Calculated properties

## amorphous In-Ga-Zn-O (In:Ga:Zn = 5:1:3), O atom (bonded to 2 In and 2 Zn; 3.09 Å from the defect) at an O vacancy holding one H (charge +1; as H on metal; the missing O was bonded to 1 In, 1 Ga and 1 Zn; nearest metals Ga at 1.7 Å, Zn at 1.8 Å, In at 2.3 Å, Zn at 3.4 Å and In at 3.5 Å)
LAK on r2SCAN geometries results
remark: such values missed their lab check; a learned potential made the glass
quadrupole coupling C_Q of ¹⁷O: 1.18 MHz